Simulation summary

According to DD-PBE0 on HSE06 geometries, P on Si's site next to interstitial F in 4H-SiC (P63mc) (4H polytype, charge +1, spin 1/2, on the quasi-cubic site of Si, about C1 symmetry) (remark: this charge is never the stable one) has a summed spin population Σρ(C) of 0.82 electrons, a summed spin population Σρ(F) of 0.09 electrons, a summed spin population Σρ(P) of 0.01 electrons and a summed spin population Σρ(Si) of 0.07 electrons.